Simulation summary

We ran r2SCAN on NbHfC₂ (space group P4/mmm) and found that its avg. Bader vol. (Hf) is 10.7 Å3, its avg. Bader vol. (Nb) is 11.2 Å3 and its avg. Bader vol. (C) is 12.7 Å3.

We ran r2SCAN on LaIrPN (space group P4/nmm) and found that its avg. Bader vol. (La) is 19.9 Å3, its avg. Bader vol. (Ir) is 17.5 Å3, its avg. Bader vol. (P) is 10.6 Å3 and its avg. Bader vol. (N) is 15.5 Å3.